tetragonal ordered HgS₀.₄Te₀.₆ (I4̄m2)
functional: HSE06
theoretical band gap: 0.00 eV